Calculated properties

Ti7Cr (space group I4/mmm, tetragonal) by r2SCAN -> volume 16.3 Å³/atom
CaFeOTe (space group Cmcm) by GAM (remark: doubtful: it includes the strain energy of another functional's geometry) -> formation energy -1.04 eV/atom
Ca2LaNaSe4 (space group Cmmm) by r2SCAN (remark: doubtful) -> electron effective mass 0.48 m_e
SnGe3Se3Te (space group Amm2, orthorhombic) by vdW-DF-C09 -> electron effective mass 0.24 m_e
anti-ThCr2Si2-type Gd2BiO2, shear strain of +3% between the [001] and [100] directions by HSE06 -> density of states within about 0.2 eV of the Fermi level 0.107 states/eV per atom, spin polarisation near the Fermi level -1.52 %, largest spin moment on one atom 6.931 μB, energy relative to the unstrained cell 1.328 meV/atom, shear stress 0.679 GPa
CBr3F3Si (space group C2/m, monoclinic), in the CCl3F3Si lattice by r2SCAN+D3(BJ) -> hole mass (harmonic mean over directions) 1.526 m_e
Zr2NbSb (space group P4/mmm, tetragonal) by PET-OMat-S (machine-learned potential) (remark: without LO-TO splitting) -> highest zone-center phonon 196 cm-1
W4Cr9 (space group R-3m, rhombohedral), (0001)-plane biaxial strain: -1.6% by HSE06 -> calculated band gap 0.00 eV
Bi2GeO5 (space group Cmc21), -2.4% uniaxial strain along [010] by MACE-MPA-0 (machine-learned potential) -> energy relative to the unstrained cell 2.635 meV/atom, uniaxial stress, positive in tension -2.293 GPa
Zr3TiC2Sn2 (space group P3m1) by PBEsol -> bulk modulus 140 GPa
SrRh4P3 (space group P4/mmm, tetragonal) by MS1 (remark: doubtful: it includes the strain energy of another functional's geometry) -> formation energy -0.85 eV/atom
RbVCl6 (space group C2/m) by r2SCAN -> lattice constant a 9.873 Å, lattice constant b 7.045 Å, lattice constant c 8.140 Å, density 2.491 g/cm³, mean distance to the nearest neighbour 2.410 Å, β of the conventional cell 124.7 °
KBiZr2O6 (space group R3) by HSE06 -> elastic constant C33 155.1 GPa, elastic constant C44 61.30 GPa, Poisson's ratio (Hill average) 0.209, longitudinal speed of sound in a polycrystal 5.432 km/s, transverse speed of sound in a polycrystal 3.295 km/s, elastic Debye temperature 446.0 K
brookite TiO2 (space group Pbca) by r2SCAN -> onset of strong absorption (10 per μm) 3.343 eV, reflectance at 589 nm 21.48 %, refractive index at 589 nm 2.728, extinction coefficient at 589 nm 0.000, refractive index at 193 nm 2.056, extinction coefficient at 193 nm 1.036 [lab value: refractive index 2.63 (brookite)]
LaPt2Al2 (space group P4/nmm, tetragonal) by r2SCAN -> density 9.947 g/cm³, mean distance to the nearest neighbour 2.681 Å, lattice constant a 4.351 Å, lattice constant c 10.28 Å, mean distance from the Pt site to its first shell of neighbours 2.539 Å
InSe (space group C2/m, monoclinic), uniaxial strain ∥ [100]: -2% by rVV10 (remark: doubtful: it relaxed to a cell whose proportions differ from the given one's by over 8%) -> calculated smallest direct gap 0.948 eV [lab value: unstrained InSe (rhombohedral, R3m): smallest direct gap 1.35 eV]
Sr4Ga6O12S (space group I-43m, cubic), (001)-plane biaxial strain: +0.75% by PBEsol -> energy relative to the unstrained cell 0.401 meV/atom, mean in-plane stress, positive in tension 0.512 GPa
C22H14N2O2S (space group C2/c), +1.6% biaxial strain in the (100) plane, other dimensions held by r2SCAN+D4 (remark: doubtful) -> hole mass (harmonic mean over directions) 7.265 m_e
Ba2RuPbS6 (space group P4/mmm, tetragonal) by r2SCAN -> density of states within about 0.2 eV of the Fermi level 0.405 states/eV per atom, spin polarisation near the Fermi level -50.22 %, largest spin moment on one atom 2.013 μB
NbW2CN2 (space group Amm2, orthorhombic) by r2SCAN -> density of states within about 0.2 eV of the Fermi level 0.315 states/eV per atom
La4NiO8 (space group Cmmm, orthorhombic), uniaxial strain ∥ [001]: -1% by PBEsol -> volume 13.4 Å³/atom
BaSrGe4 (space group P2/m, monoclinic) by SevenNet-0 (machine-learned potential) -> bulk modulus 41 GPa
Cs2NiIClBr2 (space group Pm) by PBEsol+DMFT -> largest lasting moment of a d shell in the paramagnet 1.842 μB, largest instantaneous moment of a d shell 1.885 μB
C22H10Cl4N2 (space group P-1, triclinic), under 2 GPa by r2SCAN+rVV10 (remark: doubtful) -> hole mass (harmonic mean over directions) 1.653 m_e
Y8FeSb3Te4 (space group R-3m, rhombohedral) by r2SCAN -> density of states within about 0.4 eV of the Fermi level 0.525 states/eV per atom
Ag2P2Se7 (space group C2/m, monoclinic) by BEEF-vdW -> density of states within about 0.4 eV of the Fermi level 0.803 states/eV per atom
Fe3As (space group Pm-3n) by LDA (remark: doubtful: it includes the strain energy of another functional's geometry) -> energy relative to the Pm-3m structure -123.9 meV/atom
Zr6PdSe2 (space group P-62m, hexagonal), under 10 GPa by PBEsol -> volume 18.2 Å³/atom
PbRhO3 (space group P63/mmc) by MACE-MPA-0 (machine-learned potential) -> formation energy -0.86 eV/atom
MnZn2 (space group P4/mmm, tetragonal) by PBEsol+SOC (remark: not the ground state) -> magnetic moment 0.90 μB/atom
WInO4 (space group P-3m1), -2% biaxial strain in the (10-10) plane by PBEsol -> electron effective mass 1.94 m_e
In2Al5P5Sb2 (space group R3m), on the lattice of In2Al5P5As2 by MS1 -> calculated band gap 0.33 eV